V<sub>3</sub>MoS<sub>8</sub> (Cm, monoclinic)
functional: r2SCAN+rVV10
elastic constant (C46): -1.1 GPa

CoAl<sub>4</sub> (Cmmm, orthorhombic)
functional: r2SCAN meta-GGA
volume: 14.9 Å³/atom

Hf<sub>6</sub>MnRu<sub>5</sub> (Immm, orthorhombic)
functional: r2SCAN meta-GGA
volume: 16.6 Å³/atom

KIr(HF<sub>2</sub>)F<sub>4</sub> (P1, triclinic)
functional: r2SCAN meta-GGA
electrons per atom (filled shells, K 3p): 6.0
band centre from the valence band top (filled shells, K 3p): -11.83 eV
electrons per atom (filled shells, Ir 5d): 6.5
band centre from the valence band top (filled shells, Ir 5d): -3.21 eV
electrons per atom (filled shells, H 1s): 0.3
band centre from the valence band top (filled shells, H 1s): -9.52 eV

Y2CdGe2 (P4/mbm)
functional: r2SCAN meta-GGA
mean Bader charge (Y): 1.59 e
mean Bader charge (Cd): -0.44 e
mean Bader charge (Ge): -1.37 e

C<sub>12</sub>H<sub>12</sub>N<sub>6</sub>O<sub>2</sub> (P2<sub>1</sub>/c, monoclinic)
functional: r2SCAN+rVV10
distance to the next valence band: 0.00 eV

Rb<sub>2</sub>Ce<sub>2</sub>PaSe<sub>6</sub> (C2/m, monoclinic)
functional: r2SCAN+rVV10 shifted to the HSE06 gap
refractive index at 589 nm (perpendicular to the ab plane): 2.11
refractive index at 589 nm (along a): 2.37
refractive index at 589 nm (along b): 2.37

LaRu<sub>3</sub>Si<sub>7</sub> (R-3c, rhombohedral)
functional: r2SCAN meta-GGA
absorption of a small sphere in water (400 to 700 nm): 8.3 μm²/μm³
absorption of a small sphere in water (700 to 1350 nm): 6.5 μm²/μm³